According to HSE06, fourfold O beside Nb and Si in HfO2 at Δμ(O) = −3 eV (remark: Fermi level 2 eV below the conduction edge) has a defect formation energy (DFE) of 2.64 eV.